First-principles data

formula  system  functional  remark  activation energy from the adsorbed reactant [eV]  transition-state energy relative to the separately adsorbed products [eV]
elementary step Al(CH3)2Cl* → Al(CH3)2* + Cl* on CoAl(110) (Al/Co termination, CH3 precoverage 6.6 nm⁻²)  surface cell area 0.91 nm²  r²SCAN+rVV10//rev-vdW-DF2  the same calculation in rev-vdW-DF2 missed its lab check on clean surfaces' barriers; the layer rearranges into a higher form than its reference, and a lower one may exist; an adsorbed state may be short-lived; the barrier may be too high, as the path starts above the reactants' lowest state; the saddle has no imaginary mode on a rigid slab; the slab's lower magnetic state isn't used  0.93  0.58